When the (0 0 1) AgHg2AlS4 surface (space group #121) (outermost layer half a plane of Hg, subsurface 2 S, from the bulk band edges) is calculated with HSE, the electron affinity (EA) is 4.61 eV.